AlN(0001), with NH2 on three in four of the top Al atoms and NH3 on the rest, reaction N-H* + MoOF4 → N-MoF4(OH)*, 1.00 nm² cell by ωB97M-V//r2SCAN+rVV10 (remark: not checked against measurements; other bonds change too; the polar slab has an unscreened field) -> reaction energy (from the separated reactants to the adsorbed products, with the surface annealed) -1.16 eV
otherwise clean silicon (001)-(2×1) surface, reaction SiH2Cl* → SiH2* + Cl* (decomposition of an adsorbed fragment; the group's Cl moves to a surface Si atom that is two bonds from its site, and its Si atom bonds to a surface Si atom that is bonded to its site) at neighbouring atoms of two dimers in one row (Si-SiH2Cl and Si-Cl), slab model with a 2.36 nm² lateral cell by r2SCAN+rVV10 (remark: its electronic state is in doubt) -> length of the new Cl-Si bond in the product 2.08 Å, length of the new Si-Si bond in the product 2.32 Å
elementary step MoCl₅(ads) + Si(ads) → MoCl₄(ads) + SiCl(ads) on the Si-terminated (110) surface of Mo₅Si₃ by rev-vdW-DF2 (remark: this method puts whole depositions too far uphill; a bond is so stretched that an adsorbate may be little more than its pieces) -> reaction energy (each species adsorbed separately) -0.99 eV
α-cristobalite SiO2(101) with 4.9 single silanols per nm², gain peak (mostly the rock of CH3 bonded to O) in the infrared difference spectrum (after less before, reacting groups only, field normal to the surface, 20 cm-1 line width) of the step O-H* + Si(nPr)(OMe)3 → O-Si(nPr)(OMe)2* + MeOH, 1.6 nm² cell by r2SCAN+rVV10 (remark: such values missed their lab check in r2SCAN+rVV10; the product may have lower forms) -> harmonic wavenumber 1209 cm-1
amorphous multicomponent oxide with In, Ga and Zn cations in a mole ratio of 1:3:6, Zn atom (bonded to 5 O; 3.39 Å from the defect) at interstitial H (charge -1; as H on metal; nearest metals Ga at 1.6 Å, Ga at 2.3 Å, Zn at 2.6 Å, Zn at 3.1 Å and Zn at 3.3 Å) by HSE06 on r2SCAN geometries (remark: such values missed their lab check; a learned potential made the glass; usually not the lowest form at this charge; the sign means little, as η is near 1) -> quadrupole coupling C_Q of ⁶⁷Zn 14.0 MHz
(Ca, Si) co-doped layered hexagonal GaN with 25% Ca and 25% Si on the cation sites, layers held flat, σ = 0, single SQS configuration, Ga₂₄Ca₁₂Si₁₂N₄₈ by HSE06 on r2SCAN+rVV10 geometries (remark: not checked against measurements) -> energy relative to the wurtzite phase 361.0 meV per formula unit
amorphous InGaZnO₄ with a low mass density of 5.53 g cm⁻³, Zn atom (bonded to 4 O; 3.46 Å from the defect) at an O vacancy (charge +2; the missing O was bonded to 1 Ga and 3 Zn; nearest metals Ga at 2.3 Å, Zn at 2.6 Å, Zn at 3.1 Å, Zn at 3.5 Å and Ga at 3.6 Å) by DFT (r2SCAN) (remark: not checked against measurements; a learned potential made the glass; without the cell's charged background, about 0.2 eV higher per unit of positive charge; with the core hole its sign may differ) -> initial-state Zn 1s binding-energy shift (relative to its element's mean in the defect-free film) -0.13 eV, initial-state Zn 1s binding-energy shift (relative to the same atom without the defect) -0.11 eV
wurtzite AlN with Lu on 8.33% of the cation sites, stress-free, one quasi-random Al44Lu4N48 cell, single domain by DFT-PBEsol (remark: the same calculation in r2SCAN+rVV10 missed its lab check) -> piezoelectric constant d33 8.5 pm/V, piezoelectric constant d31 -3.5 pm/V, piezoelectric constant d15 -3.2 pm/V, piezoelectric constant d33,f of a clamped film (along c) 5.87 pm/V
H loss from cyclic CH(SiH₂)CHCHCHCH* to cyclic CH(SiH)CHCHCHCH* and adsorbed H on Si-terminated CoSi₂(111) by r2SCAN+rVV10//rev-vdW-DF2 (remark: the same calculation in rev-vdW-DF2 missed its lab check) -> activation barrier from the adsorbed reactant 0.31 eV
cristobalite-like GeSe2 (space group I-42d), In on Ge's site by DD-RSH-CAM (remark: a lower state may be missing; a further charge may be stable; this method missed its lab check) -> highest stable charge 1 e, lowest stable charge -1 e
OH-terminated m-HfO₂(1̄11) (terminal OH: 2.3 nm⁻², bridging OH: 2.3 nm⁻²), surface Hf atom (bonded to 6 O, and to O of the adsorbate; 1.8 Å below the adsorbate-free surface's top heavy atom) beside intact adsorbed BuOH, surface coverage 0.76 nm⁻² by r2SCAN on r2SCAN+rVV10 geometries -> Bader charge of Hf (ground state) 2.67 e, Bader charge of Hf (with the core hole, counting its charge) 2.82 e
cubic InP (space group F4̄3m, cubic), relaxed (111)[112̄] shear, constant hydrostatic P = 4 GPa, stress and strain measured from the pressurized state by DFT (r2SCAN) -> strain normal to the plane (at 42% shear strain) -2.9 %
clean copper (111) surface, reaction Si2Cl6 → Si(SiCl3)Cl2* + Cl*, cell footprint 0.88 nm², gas pressure set to 10 Pa by transition-state theory on r2SCAN+rVV10 (remark: this method missed its lab check on sticking probabilities; a lower, reacted state exists; with estimated vibrations) -> log10 of the net rate per site in s⁻¹, ignoring competing reactions (150 °C) -1.0, log10 of the net rate per site in s⁻¹, ignoring competing reactions (250 °C) -0.9, log10 of the net rate per site in s⁻¹, ignoring competing reactions (350 °C) -0.7, log10 of the net rate per site in s⁻¹, ignoring competing reactions (450 °C) -0.6
SiBrCl₂(a) → SiCl₂(a) + Br(a) on the Si-terminated (110) face of Mo₃Si by rev-vdW-DF2 (remark: not checked against measurements) -> reaction energy (each species adsorbed separately) 0.02 eV
bare Ru(0001), reaction Ru(PhEt)(Et-chd) → Ru(PhEt)* + Et-chd* (Ru(PhEt)(Et-chd) = (1-ethyl-1,4-cyclohexadiene)(ethylbenzene)ruthenium) at a full inhibitor layer of trimethoxy(propyl)silane (bound by Si(nPr)(OMe)3 → SiC6H15O3* + ½ H2; 1.9 per nm²), less one molecule per cell,, 1.57 nm² cell by optB88-vdW//r2SCAN+rVV10 (remark: not checked against measurements) -> reaction energy (from the separated reactants to the adsorbed products) -2.78 eV
non-crystalline Si₃N₄, reaction Si-N + NH3 → Si-NH2 + H-N of one molecule with one Si-N bond, single typical site: bond length 1.84 Å, Si under attack with 4 N neighbors, departing N with 3 Si neighbors and angles to the bond of 102° and 118° by rev-vdW-DF2 on r2SCAN+rVV10 geometries (remark: the same calculation in r2SCAN+rVV10 missed its lab check on reaction energies; a learned potential made the glass; other bonds change too) -> reaction energy (from the free gas and the empty glass, negative if favourable) 1.56 eV
bare W(110) substrate, ordered monolayer of the alcohol C12H26O (R-OH → RO* + ½ H2, R = dodecyl) by optB88-vdW on rev-vdW-DF2 geometries (remark: this kind of calculation missed its lab check) -> packing density with the lowest energy per molecule (out of 3.54, 4.04 and 4.72) 3.54 molecules/nm²
h-BN (space group P6₃/mmc, hexagonal), V_B defect, at the measured lattice, charge -2, spin 1/2, about Cs symmetry, nucleus: N with 2 B at 1.39 to 1.40 Å, with the most spin, mean of 2 alike by r2SCAN on HSE06 geometries (remark: the sign means little, as η is near 1) -> quadrupole coupling eQVzz/h of ¹⁴N -0.77 MHz
cubic K (space group Fm3̄m, cubic), r2SCAN-optimized geometry by LAK -> mean Fermi velocity 8.68 ×10⁵ m/s
amorphous Al₂O₃ surface bearing 7.2 OH groups per nm², reaction O-H* + Ru(tmm)(CO)3 → O-Ru(CO)3(tmm·H)* (Ru(tmm)(CO)3 = tricarbonyl(trimethylenemethane)ruthenium) at a full inhibitor layer of aniline (bound by aniline + OH* → C6H6N* + H2O; 4.5 per nm²), cell footprint 1.11 nm², gas pressure set to 10 Pa by transition-state theory on HSE06-D3(BJ)//r2SCAN+rVV10 (remark: not checked against measurements; from a constrained structure, not a true saddle; one patch of a glass that a learned potential made; the slab has a lower form; with estimated vibrations) -> log10 of the rate constant of the reaction from the adsorbed state in s⁻¹ (250 °C) -71.3
gaseous Si(NEtMe)(OMe)2, name: (ethylmethylamido)dimethoxosilicon by r2SCAN-D4//ωB97X-D3(BJ) (remark: not checked against measurements) -> vertical ionization energy 7.03 eV, adiabatic ionization energy 5.70 eV, vertical electron affinity 0.28 eV, adiabatic electron affinity 1.12 eV, anion vertical detachment energy 1.91 eV
MgO (space group Fm-3m), B on Mg's site next to interstitial H, charge 0, C3v symmetry, local vibrational mode: the 3rd highest of 4 by DFT (r2SCAN) (remark: its lab check passed, but had no case like this) -> isotope shift of the harmonic wavenumber (D in place of the defect's H) -23.2 cm-1, harmonic H/D wavenumber ratio (D in place of the defect's H) 1.027, isotope shift of the harmonic wavenumber (¹⁰B in place of ¹¹B at the defect's B) 27.9 cm-1
the reaction Ti(CH3CH(CH3)O)4* → Ti(CH3CH(CH3)O)3* + CH3CH(CH3)O* on Al-terminated γ-TiAl(110) by r2SCAN+rVV10//rev-vdW-DF2 (remark: the same calculation in rev-vdW-DF2 missed its lab check; the slab's lower magnetic state isn't used) -> activation barrier from the adsorbed reactant 0.96 eV, energy of the transition state relative to the gas-phase reactant -2.64 eV
amorphous Ga-Zn-O with Ga:Zn = 2:1, H atom (neighbours Zn at 1.79 Å (which has 4 O), Zn at 1.93 Å (4 O); nearest O at 2.31 and 2.39 Å) with the most spin in its sphere at interstitial H (charge 0; as H on metal; nearest metals Zn at 1.8 Å, Zn at 1.9 Å, Zn at 2.8 Å, Zn at 3.1 Å and Ga at 3.3 Å) by HSE06 on r2SCAN geometries (remark: a learned potential made the glass; this form is never the stable one in HSE06) -> isotropic ¹H hyperfine coupling 1010 MHz, principal ¹H hyperfine value (smallest in size) 1007 MHz, principal ¹H hyperfine value (middle in size) 1010 MHz, principal ¹H hyperfine value (largest in size) 1013 MHz